Computed values

Cu8Ag (space group P-31m, no. 162)
functional: LDA
remark: doubtful: it includes the strain energy of another functional's geometry
energy relative to the I4/mmm phase: 13.66 meV atom⁻¹

Ti2Ag3 (space group Cmcm)
functional: LDA
remark: doubtful: it includes the strain energy of another functional's geometry
energy relative to the I4/mmm phase: -28.35 meV atom⁻¹

Ag4SeF2 (space group P2_1/m, no. 11)
functional: HSE06
remark: doubtful: it includes the strain energy of another functional's geometry
energy relative to the I4/mmm phase: -28.45 meV atom⁻¹

gallium(II) selenide (space group P6_3/mmc, no. 194)
functional: M06-SX
remark: doubtful: it includes the strain energy of another functional's geometry
energy relative to the I4/mmm phase: 179.5 meV atom⁻¹

Mo2V (space group P2_1/m, no. 11)
functional: WC
remark: doubtful: it includes the strain energy of another functional's geometry
energy relative to the I4/mmm phase: 36.15 meV atom⁻¹

HfPd2Cu (space group P4/mmm)
functional: RPA@r2SCAN
energy relative to the I4/mmm phase: 56.05 meV atom⁻¹

Ni2CaSb2 (space group C2/m, no. 12)
functional: PET-OMat-S (machine-learned potential)
energy relative to the I4/mmm phase: -14.36 meV atom⁻¹

Zn3Li4 (space group P6/mmm, no. 191)
functional: LDA (VWN)
remark: doubtful: it includes the strain energy of another functional's geometry
energy relative to the I4/mmm phase: -47.07 meV atom⁻¹